Ta5VSe4 (Cmmm) | LDA (remark: doubtful: it includes the strain energy of another functional's geometry) | enthalpy of formation -0.52 eV per atom
Sr4PbTe3Se2 (Cm) | optB88-vdW (remark: doubtful: it includes the strain energy of another functional's geometry) | enthalpy of formation -1.79 eV per atom
In3GaS4Te2 (Cm) | PBEsol | enthalpy of formation -0.42 eV per atom
Ba2Sr2Ti2Se7S (P1) | MACE-MPA-0 (machine-learned potential) | enthalpy of formation -1.68 eV per atom